When the band of the N-H stretch of hydrogen-bonded NH bonded to two Si (the higher in wavenumber of 2 such; one mode per cell) at the reacting site after the step N-H* + Si(nPr)Cl3 → N-Si(nPr)Cl2* + HCl on β-Si3N4(0001) surface terminated with 6.0 NH2 and 6.0 NH per nm² (cell area 1.5 nm²) is calculated with rev-vdW-DF2 (remark: not checked against measurements; the product may have lower forms), the infrared intensity (per cell, field normal to the surface) is 22 km/mol.
When the SiF/Rh(111) adsorption system is calculated with rev-vdW-DF2 (remark: this method missed its lab check), the formation energy (against HF(g), SiH4(g) and H2(g)) is -3.14 eV.
We ran HSE on Si_Te in free-standing monolayer 2H-MoTe2 (remark: such sites, shapes and spins missed their lab check) and found that its net spin moment (charge -1) is 1 μB, its distance from the Si atom to its nearest neighbour, Mo (charge -1) is 2.47 Å and its Bader charge of the Si atom (charge -1) is 0.04 e.
We ran LAK ΔSCF on r2SCAN geometries on an O atom (of a hydroxyl; neighbours Zn at 2.06 Å (which has 4 O), In at 2.23 Å (6 O), In at 2.31 Å (6 O); H at 0.980 Å; 0.98 Å from the defect) at interstitial H (charge +1; as a hydroxyl; nearest metals In at 2.6 Å, Zn at 2.6 Å, In at 2.7 Å, In at 3.1 Å and In at 3.2 Å) in amorphous In-Zn-O with In:Zn = 2:1 (remark: a learned potential made the glass; includes a lasting rearrangement of the glass; without the cell's charged background, about 0.2 eV higher per unit of positive charge) and found that its core-level O 1s binding-energy shift (relative to its element's mean in the defect-free film) is 1.58 eV.
We ran scalar-relativistic r2SCAN on the Se–Ag pair (neutral atoms, isolated) (most stable electronic state found, plus sign indicates excess positive charge on the Ag side) and found that its dipole moment (1.3 Å apart) is 0.99 D, its dipole moment (1.4 Å apart) is 1.48 D, its dipole moment (1.5 Å apart) is 1.88 D, its dipole moment (1.6 Å apart) is 2.24 D, its dipole moment (1.8 Å apart) is 2.84 D and its dipole moment (2 Å apart) is 3.29 D.
We ran rev-vdW-DF2 on the reaction Ru(dmbd)(CO)3* → Ru(CH3C(CH)C(CH2)CH3)(CO)3* + H* on Ru(0001) precovered with 7.5 O per nm² (1.59 nm² cell, dmbd: 2,3-dimethylbutadiene) (remark: this method missed its lab check on clean surfaces' barriers; it binds differently on the clean surface) and found that its energy of the transition state less that on the clean surface, both relative to the gas is 2.05 eV.
We ran PBEsol on r2SCAN+rVV10 geometries on SrTiO3 with the perovskite structure ((001) epi film fully strained to SrVO3, SG I4cm, pc axes a ≤ b) (remark: not checked against measurements) and found that its mean Born effective charge of O along a is -3.24 e, its mean Born effective charge of O along b is -3.24 e and its mean Born effective charge of O along c is -2.92 e.
We ran HISS on a H interstitial complexed with a Ga vacancy in wurtzite gallium mononitride (P63mc) (total magnetic moment 1 μB for q = -1 and 0 μB for q = -2) and found that its mass-weighted displacement ΔQ between the charge states (-1/-2) is 1.80 amu^½ Å and its largest displacement of an atom between the charge states (-1/-2) is 0.11 Å.
We ran r2SCAN+rVV10 on the band of the umbrella of CH3 bonded to Si (3 modes per cell) at the reacting site after the step O-H* + SiMe3(NMe2) → O-SiMe3* + HNMe2 on ZrO2(-111) (monoclinic, hydroxylated, 4.5 bridging OH/nm²) (cell area 1.3 nm²) (remark: such values missed their lab check in r2SCAN+rVV10; the product may have lower forms) and found that its harmonic wavenumber (intensity-weighted mean) is 1267 cm-1 and its harmonic wavenumber with D in place of H is 1004 cm-1.
We ran ωB97M-V//PBE0-D3(BJ) on the gas-phase reaction [ZrF4]2 → 2 ZrF4 (remark: not checked against measurements) and found that its dissociation enthalpy at 298 K is 97.2 kJ/mol, its Gibbs energy of reaction at 298 K and 1 bar is 53 kJ/mol, its Gibbs energy of reaction at 500 K and 1 bar is 20 kJ/mol and its Gibbs energy of reaction at 700 K and 1 bar is -13 kJ/mol.
When an O atom (neighbours Ga at 1.80 Å (which has 3 O), Ga at 1.96 Å (4 O), Zn at 2.13 Å (5 O); 2.98 Å from the defect) at an O vacancy holding one H (charge -1; as H on metal; the missing O was bonded to 2 In, 1 Ga and 1 Zn; nearest metals Zn at 1.9 Å, Ga at 2.0 Å, In at 2.6 Å, In at 2.8 Å and Ga at 3.2 Å) in low-density amorphous structure of InGaZnO4 at 5.53 grams per cubic centimetre is calculated with r²SCAN (remark: not checked against measurements; a learned potential made the glass; metals trap two of the electrons, and in HSE06 such forms are almost never as stable as charge +1; without the cell's charged background, about 0.2 eV higher per unit of positive charge; with the core hole its sign may differ), the initial-state O 1s binding-energy shift (relative to its element's mean in the defect-free film) is -0.09 eV and the initial-state O 1s binding-energy shift (relative to the same atom without the defect) is -0.94 eV.
When tetrakis(dimethylamido)hafnium adsorbed on a full inhibitor layer of (dimethylamino)trimethylsilane (bound by SiMe3(NMe2) → SiC4H12N* + CH3*; 0.9 per nm²) on amorphous Al2O3 with no terminating surface groups (1.11 nm² supercell) is calculated with r2SCAN+rVV10 (remark: not checked against measurements; one patch of a glass that a learned potential made), the molecular adsorption energy (negative if bound) is -1.09 eV.
We ran r2SCAN+rVV10//rev-vdW-DF2 on the elementary step C2H5* + O* → C2H4* + OH* on Cu(111) (remark: not checked against measurements) and found that its reaction energy (each species adsorbed separately) is -0.47 eV.
When (001)-oriented polar orthorhombic Hf0.5Zr0.5O2 (space group Pca2_1) between short-circuited oxygen-terminated IrO2(100) electrodes (8 cation planes thick, ordered alloy, rutile IrO2 strained to fit the film, abrupt single-domain model, polarization counted from cubic fluorite, polarized from bottom to top, with one O vacancy in the outermost layer at the bottom interface, one per 79 Å², neutral cell, planes counted from the interface that the polarization points away from) is calculated with r2SCAN+rVV10 (remark: not checked against measurements; the film became distorted at an interface), the defect-induced band shift relative to the Fermi level in cation plane 1 is -0.26 eV, the defect-induced band shift relative to the Fermi level in cation plane 2 is -0.47 eV, the defect-induced band shift relative to the Fermi level in cation plane 3 is -0.41 eV, the defect-induced band shift relative to the Fermi level in cation plane 4 is -0.28 eV, the defect-induced band shift relative to the Fermi level in cation plane 5 is -0.24 eV and the defect-induced band shift relative to the Fermi level in cation plane 6 is -0.19 eV.
We ran ωB97X-D3(BJ) on gaseous TiCl3(OtBu)⁻ (doublet, anion of: (tert-butoxo)trichlorotitanium) and found that its Hirshfeld charge on the Ti atom is 0.33 e, its least positive Hirshfeld charge on one Cl atom is -0.35 e, its most positive Hirshfeld charge on one Cl atom is -0.34 e, its Hirshfeld charge on the tert-butoxo ligand is -0.29 e, its Hirshfeld spin population on the Ti atom is 0.89 and its lowest Hirshfeld spin population on one Cl atom is 0.01.
When SiGe (F-43m) with Bi on 0.926% of the Si sites (2.2×10²⁰ cm⁻³) (ordered alloy, periodic array of neutral dopants, at the undoped r2SCAN lattice, no spin-orbit coupling) is calculated with LAK on r2SCAN geometries (remark: the same calculation in HSE06 missed its lab check), the optical effective mass (undoped host with as many electrons in rigid bands) is 0.319 m_e and the unscreened plasma energy (undoped host with as many electrons in rigid bands) is 0.968 eV.
When the reaction [Ru(C6H5O7)(H2O)3](aq) ⇌ [Ru(C6H5O7)(OH)(H2O)2]⁻(aq) + H⁺(aq) (ligand, in any protonation state: citrate) is calculated with PBE0-D3(BJ)/SMD//B3LYP-D4 with no outer waters and a literature proton hydration energy (remark: the same calculation in ωB97M-V/SMD missed its lab check; the method's mean absolute error on like measurements is 4.1 log units), the pKa at 25 °C is 5.5.
We ran optB88-vdW//rev-vdW-DF2 on COOH adsorbed on Ir(111) (remark: the same calculation in rev-vdW-DF2 missed its lab check) and found that its formation energy (against H2O(g), CH4(g) and H2(g)) is 0.98 eV.
When substitutionally doped 2H-MoS2 (P63/mmc, As on S, site fraction 6.25%, N_As = 2.3×10²¹ cm⁻³) (bulk layered material, ordered neutral dopants, lattice constants fixed at pristine r2SCAN+rVV10 values, SOC neglected) is calculated with r2SCAN on r2SCAN+rVV10 geometries (remark: not checked against measurements; the band is ill-defined at some k-points), the spectral weight kept by the unfolded band (at the Fermi surface) is 59 %, the share of the band on As (at the Fermi surface) is 9.7 % and the share of the band on the replaced atom before doping (at the Fermi surface) is 2.4 %.
When a native O interstitial complexed with a H interstitial in monoclinic hafnium(IV) oxide (P21/c) (charge 0, spin 1/2, about C1 symmetry, nucleus: Hf with 7 O at 2.04 to 2.24 Å, 4.32 Å from the atom with the most spin) is calculated with PBEsol on HSE06 geometries (remark: this charge is never the stable one), the net spin on the atom (in its Voronoi cell) is 0.004 electrons.
When the band of the twist of BH2 bonded to two Si (mixed with the wag of H bonded to B and Si; one mode per cell) at the reacting site after the step B2H6(g) → BH3* + BH3(g) (at the two atoms of one dimer (bare Si and bare Si)) on H/Si(001)-(2×1) (fully covered apart from the reacting sites) (cell area 2.4 nm²) is calculated with GGA-PBEsol (remark: the product may have lower forms), the harmonic wavenumber is 894 cm-1.
We ran HSE on an O vacancy (charge +1; the missing O was bonded to 1 Ga and 2 Zn; nearest metals Zn at 1.7 Å, Ga at 1.9 Å, Zn at 2.1 Å, Ga at 3.1 Å and Ga at 3.4 Å) in amorphous Ga-Zn-O with Ga:Zn = 1:1 (remark: not checked against measurements; a learned potential made the glass) and found that its energy relative to the mean of the two neighbouring charge states (positive if this form is never stable) is 1.45 eV.
We ran HSE06 on r2SCAN geometries on a hydroxyl's H at interstitial H (charge -1; with two electrons trapped on metals) in amorphous In-Ga-Zn oxide (In:Ga:Zn = 1:3:2) (remark: such values missed their lab check, which had only other elements; a learned potential made the glass; some sites may ionize in a larger cell; some sites include a lasting rearrangement of the glass; most sites are probably less stable than at charge +1) and found that its size of the quadrupole coupling C_Q of ²H (mean over 21 sites) is 0.238 MHz, its size of the quadrupole coupling C_Q of ²H (lowest of 21 sites) is 0.105 MHz, its size of the quadrupole coupling C_Q of ²H (highest of 21 sites) is 0.303 MHz, its scatter (1σ) of the size of the quadrupole coupling C_Q of ²H (over 21 sites) is 0.052 MHz, its size of the quadrupole coupling C_Q of ²H (mean over the 7 sites where its O is bonded to 1 Ga and 1 Zn) is 0.268 MHz and its size of the quadrupole coupling C_Q of ²H (mean over the 3 sites where its O is bonded to 1 In, 1 Ga and 1 Zn) is 0.194 MHz.
We ran r2SCAN+rVV10 on the O2 adsorption complex on O-terminated TiN(111), with the O overlayer continuing the N sublattice at 1 ML and one third of its atoms bonded to H (molecularly adsorbed at 1.08 per nm²) (remark: an idealized termination; at best metastable, as a reacted form is lower in r2SCAN+rVV10; a bond of the surface opens) and found that its net Bader charge on the adsorbate is -1.04 e, its work function change on adsorption is 1.16 eV and its magnitude of the adsorbate's Hirshfeld spin moment is 0.00 μB.
We ran B2GP-PLYP-D3(BJ)//ωB97X-D3(BJ) on O atom elimination from AsO(OH) upon gas-phase electron capture to leave the As(OH)⁻ anion (remark: not checked against measurements) and found that its thermochemical threshold energy at 0 K is 4.88 eV.
We ran HSE06 on r2SCAN geometries on a Zn atom (bonded to 4 O; 3.98 Å from the defect) at an O vacancy (charge +2; the missing O was bonded to 1 Ga and 2 Zn; nearest metals Zn at 1.9 Å, Ga at 2.4 Å, Zn at 2.5 Å, Ga at 2.8 Å and Zn at 3.6 Å) in amorphous indium gallium zinc oxide with an atomic ratio of In:Ga:Zn = 1:3:6 (remark: such values missed their lab check; a learned potential made the glass; the sign means little, as η is near 1) and found that its quadrupole coupling C_Q of ⁶⁷Zn is -22.0 MHz.
We ran LAK on r2SCAN geometries on a Zn atom (bonded to 5 O; 2.73 Å from the defect) at interstitial H (charge -1; as a hydroxyl; nearest metals Zn at 2.4 Å, Ga at 2.5 Å, Zn at 2.6 Å, Ga at 2.7 Å and Zn at 2.7 Å) in amorphous indium gallium zinc oxide with an atomic ratio of In:Ga:Zn = 1:2:1 (remark: such values missed their lab check; a learned potential made the glass; it may ionize in a larger cell; metals trap two of the electrons, and in HSE06 such forms are almost never as stable as charge +1) and found that its quadrupole coupling C_Q of ⁶⁷Zn is 16.4 MHz.
When a substitutional Co impurity at the Al site in Al3Zr (zirconium trialuminide) (I4/mmm) (Al site, Wyckoff position 4d, Al3Zr-type (D0_23)) is calculated with r²SCAN (remark: it's magnetic in only some functionals), the relaxation volume (200-site supercell) is -3.5 Å³, the distance from the defect atom to the nearest Al atom is 2.77 Å, the Bader charge of the Co defect atom is -0.83 e and the local magnetic moment of the Co defect atom along the cell's is 1.70 μB.
When the reaction Ru(C6H6)(chd) → Ru(C6H6)* + chd (Ru(C6H6)(chd) = (benzene)(1,3-cyclohexadiene)ruthenium) on amorphous TiO2 with 4.1 OH per nm² (1.46 nm² cell, gas at 10 Pa) is calculated with transition-state theory on optB88-vdW//r2SCAN+rVV10 (remark: r2SCAN+rVV10 missed its lab check on sticking probabilities; a higher saddle may lie on the way; a lower path may exist; an upper limit; its electronic state is in doubt; one patch of a glass that a learned potential made; with estimated vibrations), the log10 of the rate constant of the reaction from the adsorbed state in s⁻¹ (250 °C) is 2.3.
When one Mo atom on free-standing monolayer 1H-MoS2 with O in place of one S of the upper face is calculated with rev-vdW-DF2 on r2SCAN+rVV10 geometries (remark: not checked against measurements; a trap on the path costs more to leave; from below, a trap on the path costs more to leave; assumes that the spin changes freely), the barrier to pass through the sheet from where it lands (from above) is 1.89 eV and the barrier to pass through the sheet from where it lands (from below) is 1.84 eV.
We ran ωB97M-V/SMD//B3LYP-D4 with 12 explicit outer waters and a learned potential's vibrations on the aqueous conversion of [CdCl(OH)(H2O)4] (octahedral, singlet) to [CdCl(OH)(H2O)2] (tetrahedral, singlet) (balanced by liquid water) (remark: not checked against measurements; unsure by about 10 kJ/mol) and found that its standard Gibbs energy change at 25 °C is 16.0 kJ/mol.
When the reaction Si-O + H2O → Si-OH + H-O of one molecule with one Si-O bond in densified amorphous SiO2 (at one 1.62 Å bond picked as typical, with the attacked Si bonded to 4 O, and the leaving O to 2 Si at an angle of 137° to the bond, with the molecule beside it, before it reacts) is calculated with r2SCAN+rVV10 (remark: the glass is a bond-switching model; other bonds change too), the distance from the attacked Si to the leaving O is 1.62 Å, the distance from the attacked Si to the molecule's O is 4.53 Å, the distance from the molecule's O to the transferred H is 0.98 Å and the distance from the leaving O to the transferred H is 4.65 Å.